Computed values

Calculations on perovskite CaTiO3 with 6 Pb for Ca in 8 formula units (one quasi-random cell, stress-free, space group Pmm2, pseudocubic axes a ≤ b ≤ c) with PBEsol (remark: not checked against measurements; functionals give different forms of the perovskite cell; the cell is polar, so this may be a frozen ferroelectric's response; includes local shifts around the defects) yield an ionic polarization from formal charges of 76.4 μC/cm².
Calculations on a pair made of a hafnium-for-aluminum substitution and an aluminum-site vacancy (Hf_Al–V_Al) in 2H-AlN (charge +1, spin 3/2, about Cs symmetry, nucleus: Al with 4 N at 1.87 to 1.88 Å, 1.87 Å from the atom with the most spin, mean of 2 alike) with PBEsol on HSE06 geometries (remark: the ground state is unsure; the isotropic part lacks core polarization) yield an isotropic ²⁷Al hyperfine coupling a of -8.16 MHz and an axial ²⁷Al hyperfine coupling b (A∥ = a + 2b) of 0.35 MHz.
With ωB97M-V/C-PCM//B3LYP-D4, we obtain for the aqueous cleavage of the Ge-Ge bond of Ge(OGeH3)(GeH3)2-GeH3 (a cluster model of germanium under its native oxide) by F⁻ (3 extra explicit H2O, [etchant] = 1 M, direct route, no adduct) (remark: this method missed its lab check; no saddle was found, so a constrained structure stands in for it) a Gibbs energy of the first transition state relative to the separated reactants (Ge-F forms and Ge-Ge breaks, 25 °C) of 119.3 kJ/mol.
With r2SCAN+rVV10, we obtain for one Au adatom on monolayer MoS2 stretched biaxially by 3% a distance to the nearest S atom (at the easiest hop's saddle) of 2.57 Å, a height above the clean surface's outermost atom (at the easiest hop's saddle) of 1.96 Å, a Bader charge (at the easiest hop's saddle) of 0.04 e and a magnitude of its Hirshfeld spin moment (at the easiest hop's saddle) of 0.52 μB.